Simulation summary

Compound; Case; Method; Remark; Nearest-neighbor Ru-Ir distance (shortest) [Å]; Bader charge of the Ru solute [e]; Δδn (normal expansion, relative to clean GB) [Å]
Ru at the Σ9 (114)[1-10] symmetric tilt grain boundary in fcc Ir; Ir-site substitution, solute areal density 0.8 nm⁻²; r2SCAN meta-GGA; "a lower structure may exist; the solute's site lies off the boundary plane"; 2.68; 0.39; 0.00